First-principles data

1. singly negative NV centre with back-site tin in zinc-blende SiC subjected to a lattice strain of (−0.5, −0.5, −0.5) percent: PBE (216 sites) D_ZFS 1015 MHz, b(¹³C) at C1 21.9 MHz